Compound & System & Method & Remark & ΔE$_{coads}$, both molecules before reaction, negative if bound [eV] & ΔE from infinitely separated reactants to infinitely separated products [eV] & Final-state energy with the by-product desorbed, referenced to the isolated reactants (best site found) [eV] & ΔE (separated reactants → adsorbed products, before desorption) [eV] & ΔE$_{des}$ of both gas products [eV] \\
\hline
OH-terminated α-cristobalite SiO$_2$(101) with 4.9 OH nm⁻² as single silanols & reaction O-H* + Si2Cl6 + H2O → O-Si(SiCl3)Cl2* + HCl + H2O (first ligand exchange; SiCl3 = trichlorosilyl), periodic cell with a 1.63 nm² cross section & RPBE//r²SCAN+rVV10 & not checked against measurements & 0.14 & 0.03 & 0.13 & -0.29 & 0.33 \\